Within r²SCAN+rVV10, the Cl2/Si(100) adsorption system, bare p(2×2) substrate with buckled dimers (coverage 0.85 per nm², reacted: split into 2 × Cl (on Si), 1 Cl-Cl bond opened) is found to have a net Bader charge on the adsorbate's original atoms of -1.55 e and a vacuum level shift on adsorption of 0.25 eV.
InMe2Cl adsorbed on bare Cu(111) (coverage 1.14 per nm², reacted: split into InCH3 (on Cu), CH3 (on Cu) and Cl (on Cu), 1 In-C and 1 In-Cl bonds opened) was studied in r²SCAN+rVV10, where its net Bader charge on the adsorbate's original atoms equals -0.52 e and its work function change on adsorption equals -0.74 eV.
Within r²SCAN+rVV10, F2 on clean RuAl(110) (coverage 1.00 per nm², reacted: split into 2 × F (on Al and Ru), 1 F-F bond opened) is found to have a net Bader charge on the adsorbate's original atoms of -1.70 e and a work function change on adsorption of 0.26 eV.
HCl adsorbed on fluorinated monoclinic ZrO2(001) with 7.5 bridging F per nm² (coverage 0.93 per nm², reacted: split into Cl (on Zr) and H (on O), 1 Cl-H bond opened) was studied in r²SCAN+rVV10, where its net Bader charge on the adsorbate's original atoms equals -0.03 e and its vacuum level shift on adsorption equals 0.27 eV.